First-principles data

| formula | system | functional | N-Cl distance [Å] |
|---|---|---|---|
| gaseous NCl | name: nitrogen monochloride | ωB97X-D3(BJ) | 1.606 |